DFT results

Formula & Space group & Case & Functional & Remark & Result & expt. \\
\hline
tetragonal PbSnTe$_2$ (lead tin telluride) & P4/mmm, No. 123 & Te 3d, reference: NiTe2, in space group 164 & r²SCAN & - & binding energy from the valence band top 572.69 eV; binding energy shift 0.07 eV; initial state part of the shift -0.36 eV; screening part of the shift 0.43 eV & - \\
tetragonal BaCdFSb & P4/nmm, No. 129 & - & r2SCAN+rVV10 & - & mean phonon frequency (Ba) 91 cm-1; mean phonon frequency (Cd) 90 cm-1; mean phonon frequency (Sb) 106 cm-1; mean phonon frequency (F) 210 cm-1 & - \\
rhombohedral Ba$_3$YMnS$_6$ (barium yttrium manganese sulfide) & R$\bar{3}$c, No. 167 & - & r2SCAN+rVV10 & - & net magnetic moment 0.4 μB per atom & - \\
monoclinic CaNi$_2$O$_4$ (calcium nickel oxide) & P2/c, No. 13 & - & HSE & - & electronic permittivity 5.25; refractive index 2.29; birefringence 0.583; reflectance below the gap 0.154; electronic polarisability 10.9 Å³ per formula unit & - \\
rhombohedral AsCa$_2$I & R$\bar{3}$m, No. 166 & - & r2SCAN+rVV10 and r2SCAN & - & strongest infrared line 198 cm-1; strongest infrared line's intensity 775 km/mol; total infrared intensity 1102 km/mol; highest polar longitudinal frequency 259 cm-1 & - \\
Sr2ZnTe2F2 & P-4m2 & holes & HSE06+SOC & - & Seebeck coefficient at 300 K (doping 1e+18 per cm³) 506 μV/K; Seebeck coefficient at 300 K (doping 1e+19 per cm³) 309 μV/K; Seebeck coefficient at 300 K (doping 1e+20 per cm³) 133 μV/K; Seebeck coefficient at 300 K (doping 1e+21 per cm³) 99 μV/K & - \\
SrIn2O4 & Pnma & holes & r2SCAN+SOC & - & Seebeck coefficient at 600 K (doping 1e+18 per cm³) 849 μV/K; Seebeck coefficient at 600 K (doping 1e+19 per cm³) 651 μV/K; Seebeck coefficient at 600 K (doping 1e+20 per cm³) 453 μV/K; Seebeck coefficient at 600 K (doping 1e+21 per cm³) 254 μV/K & - \\
orthorhombic CsCuO (cesium copper oxide) & Cmcm, No. 63 & - & r2SCAN+rVV10 & - & isochoric specific heat at 298 K 0.309 J/(g K) & - \\
monoclinic In$_3$HfF$_7$ (indium hafnium fluoride) & Cm, No. 8 & - & r²SCAN & signs depend on the cell's orientation & second-harmonic coefficient (d33) 11.1 pm/V; second-harmonic coefficient (d13) -3.96 pm/V; second-harmonic coefficient (d11) -2.17 pm/V; second-harmonic coefficient (d12) -0.99 pm/V; second-harmonic coefficient (d31) 0.80 pm/V; second-harmonic coefficient (d32) -0.06 pm/V & - \\
sillenite Bi$_{12}$GeO$_{20}$ & - & O 1s, reference: IrO2, in space group 136 & r²SCAN & - & binding energy from the valence band top 528.05 eV; binding energy shift -1.95 eV; initial state part of the shift -2.84 eV; screening part of the shift 0.88 eV & - \\
CsCr5S8 & C2/m & at 300 K & r²SCAN & - & median speed (heat carriers along the best direction) 2.2 km/s; median lifetime (heat carriers along the best direction) 7.1 ps & - \\
orthorhombic Zr$_2$GaGe$_3$ (zirconium gallium germanide) & Amm2, No. 38 & - & r²SCAN & - & electron phonon coupling lambda 0.27; three lowest branches share of lambda 20 %; superconducting temperature 0.00 K; superconducting temperature anisotropic 0.00 K; Sommerfeld coefficient with phonon enhancement 4.6 mJ/(K² mol of formula units); states of both spins at Fermi level 0.26 per eV per atom & - \\
hexagonal Ce$_3$MgAlS$_7$ (cerium magnesium aluminum sulfide) & P6$_3$, No. 173 & T = 300 K & r²SCAN & - & lattice thermal conductivity (a) 1.6 W/(m K); lattice thermal conductivity (b) 1.6 W/(m K); lattice thermal conductivity (c) 2.6 W/(m K) & - \\
NiPo & P63/mmc & - & r²SCAN & - & superconducting gap 0.061 meV; London penetration depth 38 nm; coherence length 1600 nm; Sommerfeld coefficient with phonon enhancement 4.4 mJ/(K² mol of formula units); states of both spins at Fermi level 0.65 per eV per atom; plasma energy 6.3 eV & - \\
cubic Ag$_2$MoO$_4$ (silver molybdenum oxide) & Fd$\bar{3}$m, No. 227 & - & r²SCAN & - & static dielectric constant 10 & static permittivity 8.08 (ceramic, microwave, sintered at 450 C) \\
velikite (Cu$_2$HgS$_4$Sn) & - & CB electrons & HSE06+SOC & - & Seebeck coefficient at 900 K (doping 1e+18 per cm³) -338 μV/K; Seebeck coefficient at 900 K (doping 1e+19 per cm³) -195 μV/K; Seebeck coefficient at 900 K (doping 1e+20 per cm³) -79 μV/K & - \\